First-principles data

formula; symmetry; functional; result
Sr3GaGe3; #44; r2SCAN meta-GGA; "⟨ε_2^inter⟩ (λ = 800–2500 nm) 14.1; ⟨σ_abs⟩/V over the 700–1350 nm band for a small sphere in H₂O 9.1 μm² per μm³; ⟨σ_abs⟩/V over the 400–700 nm band for a small sphere in H₂O 10.6 μm² per μm³"
PrMgSn; #139; r2SCAN meta-GGA; "⟨ε_2^inter⟩ (λ = 800–2500 nm) 21.5; ⟨σ_abs⟩/V over the 700–1350 nm band for a small sphere in H₂O 6.8 μm² per μm³; ⟨σ_abs⟩/V over the 400–700 nm band for a small sphere in H₂O 13.7 μm² per μm³"
BaMg2Sn2; #129; r2SCAN meta-GGA; "⟨ε_2^inter⟩ (λ = 800–2500 nm) 9.8; ⟨σ_abs⟩/V over the 700–1350 nm band for a small sphere in H₂O 5.1 μm² per μm³; ⟨σ_abs⟩/V over the 400–700 nm band for a small sphere in H₂O 11.7 μm² per μm³"
milotaite (PdSbSe); -; r2SCAN meta-GGA; "⟨ε_2^inter⟩ (λ = 800–2500 nm) 33.0; ⟨σ_abs⟩/V over the 700–1350 nm band for a small sphere in H₂O 6.1 μm² per μm³; ⟨σ_abs⟩/V over the 400–700 nm band for a small sphere in H₂O 12.6 μm² per μm³"
Sb8Se3; #166; r²SCAN+D4; ⟨ε_2^inter⟩ (λ = 800–2500 nm) 25.4
Sc5S7; #12; r2SCAN meta-GGA; "⟨ε_2^inter⟩ (λ = 800–2500 nm) 4.4; ⟨σ_abs⟩/V over the 700–1350 nm band for a small sphere in H₂O 6.6 μm² per μm³; ⟨σ_abs⟩/V over the 400–700 nm band for a small sphere in H₂O 2.2 μm² per μm³"
Sc3IrO; #63; r2SCAN meta-GGA; "⟨ε_2^inter⟩ (λ = 800–2500 nm) 29.0; ⟨σ_abs⟩/V over the 700–1350 nm band for a small sphere in H₂O 6.3 μm² per μm³; ⟨σ_abs⟩/V over the 400–700 nm band for a small sphere in H₂O 18.7 μm² per μm³"
Hf8ON2; #12; r2SCAN meta-GGA; "⟨ε_2^inter⟩ (λ = 800–2500 nm) 29.4; ⟨σ_abs⟩/V over the 700–1350 nm band for a small sphere in H₂O 6.1 μm² per μm³; ⟨σ_abs⟩/V over the 400–700 nm band for a small sphere in H₂O 15.6 μm² per μm³"
Mg6AgIn3; #11; r²SCAN+rVV10; "⟨ε_2^inter⟩ (λ = 800–2500 nm) 57.5; ⟨σ_abs⟩/V over the 700–1350 nm band for a small sphere in H₂O 1.91 μm² per μm³; ⟨σ_abs⟩/V over the 400–700 nm band for a small sphere in H₂O 6.3 μm² per μm³"
Ta2Se; #129; r²SCAN+rVV10; "⟨ε_2^inter⟩ (λ = 800–2500 nm) 37.5; ⟨σ_abs⟩/V over the 700–1350 nm band for a small sphere in H₂O 4.4 μm² per μm³; ⟨σ_abs⟩/V over the 400–700 nm band for a small sphere in H₂O 15.2 μm² per μm³"
ScReSi; #62; r2SCAN meta-GGA; "⟨ε_2^inter⟩ (λ = 800–2500 nm) 26.1; ⟨σ_abs⟩/V over the 700–1350 nm band for a small sphere in H₂O 4.3 μm² per μm³; ⟨σ_abs⟩/V over the 400–700 nm band for a small sphere in H₂O 10.5 μm² per μm³"
Zr5MnSb2; #140; r2SCAN meta-GGA; "⟨ε_2^inter⟩ (λ = 800–2500 nm) 41.1; ⟨σ_abs⟩/V over the 700–1350 nm band for a small sphere in H₂O 5.4 μm² per μm³; ⟨σ_abs⟩/V over the 400–700 nm band for a small sphere in H₂O 16.5 μm² per μm³"